We ran r2SCAN+rVV10 on EuRb2I4 (space group Pbam, No. 55) and found that its average QTAIM atomic volume of Rb is 29.4 Å3, its average QTAIM atomic volume of Eu is 22.9 Å3 and its average QTAIM atomic volume of I is 56.5 Å3.
We ran r2SCAN on Zn2PbSrF8 (space group I-4, No. 82) and found that its average QTAIM atomic volume of Sr is 16.0 Å3, its average QTAIM atomic volume of Pb is 19.9 Å3, its average QTAIM atomic volume of Zn is 10.2 Å3 and its average QTAIM atomic volume of F is 14.9 Å3.
We ran r2SCAN on BiPd5Sb (space group P4/mmm, No. 123) and found that its average QTAIM atomic volume of Pd is 17.8 Å3, its average QTAIM atomic volume of Bi is 19.7 Å3 and its average QTAIM atomic volume of Sb is 17.9 Å3.
We ran r2SCAN+rVV10 on Rb5Cs2O2Br3 (space group I4/mmm, No. 139) and found that its average QTAIM atomic volume of Cs is 41.6 Å3, its average QTAIM atomic volume of Rb is 28.2 Å3, its average QTAIM atomic volume of O is 19.5 Å3 and its average QTAIM atomic volume of Br is 48.2 Å3.
When ZnAgFe (space group P4/nmm, No. 129) is calculated with r2SCAN, the average QTAIM atomic volume of Fe is 12.2 Å3, the average QTAIM atomic volume of Ag is 17.6 Å3 and the average QTAIM atomic volume of Zn is 13.1 Å3.
When BeCoFeV (space group F-43m, No. 216) is calculated with r2SCAN, the average QTAIM atomic volume of V is 8.8 Å3, the average QTAIM atomic volume of Fe is 14.2 Å3, the average QTAIM atomic volume of Co is 14.9 Å3 and the average QTAIM atomic volume of Be is 2.2 Å3.
We ran r2SCAN on Pt3La4 (space group R-3c, No. 167) and found that its average QTAIM atomic volume of La is 23.5 Å3 and its average QTAIM atomic volume of Pt is 33.7 Å3.
When Y2PdCuAl4 (space group Amm2) is calculated with r2SCAN, the average QTAIM atomic volume of Y is 16.0 Å3, the average QTAIM atomic volume of Pd is 31.2 Å3, the average QTAIM atomic volume of Cu is 24.4 Å3 and the average QTAIM atomic volume of Al is 15.1 Å3.
When BeKCl3 (space group C2/m, No. 12) is calculated with r2SCAN+rVV10, the average QTAIM atomic volume of K is 21.3 Å3, the average QTAIM atomic volume of Be is 1.8 Å3 and the average QTAIM atomic volume of Cl is 31.3 Å3.
When RuMg3La (space group P2_1/m, No. 11) is calculated with r2SCAN, the average QTAIM atomic volume of La is 24.7 Å3, the average QTAIM atomic volume of Mg is 16.6 Å3 and the average QTAIM atomic volume of Ru is 42.3 Å3.
When MoCaSrRaO6 (space group F-43m, No. 216) is calculated with r2SCAN, the average QTAIM atomic volume of Ra is 24.9 Å3, the average QTAIM atomic volume of Sr is 18.4 Å3, the average QTAIM atomic volume of Ca is 10.7 Å3, the average QTAIM atomic volume of Mo is 8.2 Å3 and the average QTAIM atomic volume of O is 14.1 Å3.
When PtCa2P (space group Amm2, No. 38) is calculated with r2SCAN, the average QTAIM atomic volume of Ca is 14.6 Å3, the average QTAIM atomic volume of Pt is 33.7 Å3 and the average QTAIM atomic volume of P is 28.8 Å3.
When TaPrNaKO5 (space group P4/nmm, No. 129) is calculated with r2SCAN, the average QTAIM atomic volume of K is 20.2 Å3, the average QTAIM atomic volume of Na is 8.2 Å3, the average QTAIM atomic volume of Pr is 16.8 Å3, the average QTAIM atomic volume of Ta is 10.5 Å3 and the average QTAIM atomic volume of O is 16.4 Å3.
When Ag5OF4 (space group I4/m) is calculated with r2SCAN, the average QTAIM atomic volume of Ag is 16.8 Å3, the average QTAIM atomic volume of O is 10.7 Å3 and the average QTAIM atomic volume of F is 11.7 Å3.
We ran r2SCAN on Li2AgBi (space group F-43m) and found that its average QTAIM atomic volume of Li is 4.1 Å3, its average QTAIM atomic volume of Ag is 27.6 Å3 and its average QTAIM atomic volume of Bi is 42.5 Å3.
We ran r2SCAN+U on KNa2PuBr6 (space group R3) and found that its average QTAIM atomic volume of K is 22.3 Å3, its average QTAIM atomic volume of Na is 10.0 Å3, its average QTAIM atomic volume of Pu is 21.9 Å3 and its average QTAIM atomic volume of Br is 44.6 Å3.
We ran r2SCAN+U on FeUO4 (space group Pca21) and found that its average QTAIM atomic volume of Fe is 9.2 Å3, its average QTAIM atomic volume of U is 14.5 Å3 and its average QTAIM atomic volume of O is 13.2 Å3.
When CdPdBr5 (space group C2/c) is calculated with r2SCAN+rVV10, the average QTAIM atomic volume of Cd is 18.5 Å3, the average QTAIM atomic volume of Pd is 15.5 Å3 and the average QTAIM atomic volume of Br is 32.2 Å3.
When AlGaY2C (space group P4/mmm, No. 123) is calculated with r2SCAN, the average QTAIM atomic volume of Y is 16.1 Å3, the average QTAIM atomic volume of Ga is 32.2 Å3, the average QTAIM atomic volume of Al is 12.0 Å3 and the average QTAIM atomic volume of C is 20.2 Å3.
When CsCuNiF5 (space group Imma) is calculated with r2SCAN+U, the average QTAIM atomic volume of Cs is 33.6 Å3, the average QTAIM atomic volume of Cu is 11.9 Å3, the average QTAIM atomic volume of Ni is 8.7 Å3 and the average QTAIM atomic volume of F is 13.9 Å3.
When Au4Sr3Si2 (space group C2/m, No. 12) is calculated with r2SCAN, the average QTAIM atomic volume of Sr is 19.2 Å3, the average QTAIM atomic volume of Au is 30.6 Å3 and the average QTAIM atomic volume of Si is 22.5 Å3.
When Ti2Se3 (space group R-3c) is calculated with r2SCAN, the average QTAIM atomic volume of Ti is 10.4 Å3 and the average QTAIM atomic volume of Se is 28.0 Å3.
We ran r2SCAN+rVV10 on TlRbGeOSeS (space group C2/m, No. 12) and found that its average QTAIM atomic volume of Rb is 28.3 Å3, its average QTAIM atomic volume of Tl is 31.2 Å3, its average QTAIM atomic volume of Ge is 11.7 Å3, its average QTAIM atomic volume of O is 17.2 Å3, its average QTAIM atomic volume of Se is 37.1 Å3 and its average QTAIM atomic volume of S is 33.4 Å3.
We ran r2SCAN on Sc5Bi2As (space group Pnma) and found that its average QTAIM atomic volume of Sc is 14.4 Å3, its average QTAIM atomic volume of Bi is 39.2 Å3 and its average QTAIM atomic volume of As is 33.2 Å3.